Calculated properties

With r²SCAN with HSE06 band edges, we obtain for interstitial V in Ba2VN3 in Cmce (in the growth that favours it most) (remark: further charges may be stable) a defect formation energy with EF halfway between the VBM and CBM of 2.21 eV.

Calculations on the Mössbauer signal from 197Au nuclei in AgAuSn6 in R-3 with r2SCAN yield a quadrupolar splitting for Au of 1.52 mm/s, an Au-site Vzz of 14.3 ×10²¹ V/m² and an Au quadrupolar asymmetry parameter ηQ of 0.01.

Calculations on V5NiRh4 in Pmmm with r²SCAN + spin-orbit coupling yield a magnetocrystalline anisotropy K of 0.034 MJ/m³ and a magnetocrystalline anisotropy energy of 0.0093 meV per magnetic atom.

Calculations on Zr3Co2CuAl3 in P-62m with r²SCAN + spin-orbit coupling yield a magnetocrystalline anisotropy K of -0.48 MJ/m³ and a magnetocrystalline anisotropy energy of -0.22 meV per magnetic atom.

With r²SCAN+U, we obtain for AgCoRhF6 in P312 a root-mean-square displacement of fluorine along the c axis at 298 K of 0.153 Å and an rms thermal displacement of F atoms normal to the c axis at 298 K of 0.126 Å.

Calculations on antisite vanadium on the tellurium sublattice in LiVO2(TeO3) in P2_12_12_1 (Δμ at the growth limit of lowest defect ΔHf) with r²SCAN with HSE06 band edges yield a defect formation energy with EF halfway between the VBM and CBM of 0.79 eV.

With r2SCAN, we obtain for monoclinic Li2SO4 (at a temperature of 300 K) a lattice heat conductivity of 5.2 W/(m·K), a lattice thermal conductivity without isotope scattering of 5.3 W/(m·K), a lattice thermal conductivity at a grain size of 100 nm of 3.8 W/(m·K), a thermal diffusivity α (lattice only) of 2.3 mm²/s and a heat-capacity-weighted phonon–phonon linewidth in per cent of frequency of 1.8.

With r²SCAN+rVV10, we obtain for LaBiS in P4/nmm a luminous transmittance T_lum for a 10 nm thin film of 45 %.

With r2SCAN, we obtain for CaY2Pt2 in P4/mbm a Pt-site Vzz of -12.1 ×10²¹ V/m² and a Pt quadrupolar asymmetry parameter ηQ of 0.69.

With r2SCAN, we obtain for Y3Mg3CuAuAl in P-6 an Au-site Vzz of 22.4 ×10²¹ V/m² and an Au quadrupolar asymmetry parameter ηQ of 0.00.

With r2SCAN, we obtain for Y4AsP2 in Cmcm an As-site Vzz of 8.82 ×10²¹ V/m², an As quadrupolar asymmetry parameter ηQ of 0.60, a magnitude of the As quadrupole coupling constant of 66.3 MHz, a highest zero-field quadrupole resonance frequency of the As nuclei of 35.1 MHz, a P-site Vzz of 0.49 ×10²¹ V/m² and a P quadrupolar asymmetry parameter ηQ of 0.60.

With r2SCAN, we obtain for MoFe5Pt6 in Immm a Mo-site Vzz of -1.32 ×10²¹ V/m², a Mo quadrupolar asymmetry parameter ηQ of 0.07, a magnitude of the Mo quadrupole coupling constant of 0.700 MHz and a highest zero-field quadrupole resonance frequency of the Mo nuclei of 0.210 MHz.

With r²SCAN+U shifted to the HSE06 gap, we obtain for CoV3O8 in P1 a computed excess of the optical onset over the energy gap of 0.23 eV, an α_direct at λ = 589 nm of 0.022 per μm and a maximum theoretical PV efficiency for a 0.5-micrometer-thick absorber (direct absorption only) of 14.8 %.

With r²SCAN+U, we obtain for BiMnWO6 in Cc a √⟨u_a²⟩ of W at 298 K of 0.063 Å, a square root of the b-axis mean-square displacement of W at 298 K of 0.067 Å, a root-mean-square displacement of tungsten along the c axis at 298 K of 0.079 Å, a √⟨u_a²⟩ of O at 298 K of 0.088 Å, a square root of the b-axis mean-square displacement of O at 298 K of 0.089 Å and a root-mean-square displacement of oxygen along the c axis at 298 K of 0.097 Å.

With r²SCAN+rVV10 with HSE06 band edges, we obtain for a vertical BiTeBr/WSe2 heterostructure of monolayers (remark: unreliable, as it has next to no gap; this method failed a lab check: barrier for holes) a valence band lineup (WSe2 measured from BiTeBr) of 1.620 eV.

Calculations on Ti_Nb in R-Nb2O5 (Δμ at the growth limit of lowest defect ΔHf) with r²SCAN with HSE06 band edges (remark: further charges may be stable) yield a defect formation energy with EF halfway between the VBM and CBM of 1.04 eV.